Simulation summary

crystal, system, functional, remark, thermodynamic charge-state transition energy (+3/+1) measured from the valence band top of amorphous Hf0.5Zr0.5O2 [eV]
V_O + H near the interface of a-Hf0.5Zr0.5O2 on a-SiO2, 1.2 Å from interface 1 on the amorphous Hf0.5Zr0.5O2 side, TASK, one site in one model; the passivant doesn't stay bonded at the defect; includes a wider rearrangement of the stack; the same calculation in HSE06 missed its lab check, 2.68